Computed values

With hybrid DFT (HSE06), we obtain for Al1 Au1 Ti1 [Immm] (remark: doubtful: it includes the strain energy of another functional's geometry) a formation energy per atom of -0.48 eV per atom.

With DFT (r2SCAN), we obtain for Ba1 Cd1 Cl6 Sr1 [Imm2] an atomic volume of 28.2 A^3/atom.

Calculations on In4 K1 Pb2 Rb3 Sn2 [I4mm] with DFT (LDA) (remark: doubtful) yield a mean density of states in a window of roughly ±0.4 eV centred on EF of 0.303 states/eV per atom.

With BEEF-vdW, we obtain for Mg2Cd2STe3 [Cm] (-2.4% biaxial strain in the (001) plane) an E(ε) − E(0) of 6.258 meV atom⁻¹ and a mean biaxial stress (tension positive) of -1.212 GPa.